compound & system & theory & remark & ground-state Bader charge of O [e] & Bader charge difference Δq of O (defective minus pristine crystal) [e] \\
\hline
alpha-Al$_2$O$_3$ & aluminum-site zirconium next to aluminum-site zirconium (Zr$_{Al}$–Zr$_{Al}$), charge 0, atom: O with 2 Al at 1.83 Å and 2 Zr at 2.17 Å, 2.2 Å from the defect & DFT-r2SCAN & the ground state's spin is unsure & -1.54 & 0.13 \\